## VAlO4 (No. 63)
r2SCAN+rVV10 results
heat of formation: -2.88 eV per atom

## Mn12P23S (No. 1)
DFT (r2SCAN) results
average volume per atom: 13.6 Å^3/atom

## TiMnGe (Pnma)
DFT (r2SCAN) results
net magnetic moment μ: 0.00 Bohr magnetons per atom

## monazite-type LaAsO4
hybrid DFT (HSE06) results
remark: without LO-TO splitting
highest-frequency Γ mode without LO–TO splitting: 886 cm^-1

## Ru9Ba5O28 (No. 1)
DFT (r2SCAN) results
heat of formation: -1.68 eV per atom

## Sc3Ag4YS8 (No. 156), (10-10) slab
DFT (r2SCAN) results
surface energy γ: 0.59 J/m²

## TiZrCaSrN4 (No. 99)
HSEsol results
heat of formation: -1.52 eV per atom

## SnMg2O4 (No. 55)
DFT (r2SCAN) results
heat of formation: -2.48 eV per atom

## Sn3Ga4Zr10N (No. 157), no spin
DFT (r2SCAN) results
heat of formation: -0.74 eV per atom

## Ga4Li2NaSbTe6 (No. 1)
hybrid DFT (HSE06) results
theoretical E_g: 1.86 eV

## K2NH2 (C2), (10-1) surface
r2SCAN+rVV10 results
surface energy γ: 0.13 J/m²

## Hf16AgC12S8 (R3m)
DFT (r2SCAN) results
average volume per atom: 16.0 Å^3/atom

## YSeF (No. 63)
hybrid DFT (HSE06) results
theoretical E_g: 3.41 eV

## Ni6B5 (Pnma)
DFT (r2SCAN) results
elastic shear modulus: 111 GPa
tensile modulus: 293 GPa

## SnCa4Se2S3 (No. 129), interstitial hydrogen atom (H_i)
r2SCAN, against HSE06's band edges results
formation energy of H_i⁺ at the VBM: 2.16 eV

## LiMg2(OH)2F3 (P3m1)
r2SCAN+rVV10 results
electron density-of-states effective mass: 0.93 m_e
hole density-of-states effective mass: 8.92 m_e
smallest splitting between the lowest and next conduction bands near the conduction band minimum: 1.25 eV
effective electron mass m_n* in the direction of lowest mass: 0.73 m_e
electron effective mass in the heaviest direction: 1.95 m_e
energy of the lowest opposite-spin conduction state above the conduction band minimum: 0.00 eV